DFT results

We ran HSE06 on C₈H₁₀N₄OS₂ [P2₁] and found that its calculated E_gap is 2.4 eV.